| Formula | Case | Method | Mean Born effective charge of Gd [e] | Mean Born effective charge of Zr [e] | Mean Born effective charge of O [e] |
|---|---|---|---|---|---|
| monoclinic (P21/c) ZrO2 with Gd on 12.5% of the cation sites and compensating vacancies on 3.12% of the O sites | clamped to the polar phase's (001) plane at -2% biaxial strain, in its own lowest orientation, one quasi-random Zr28Gd4O62 cell | r²SCAN+rVV10 | 4.02 | 5.25 | -2.63 |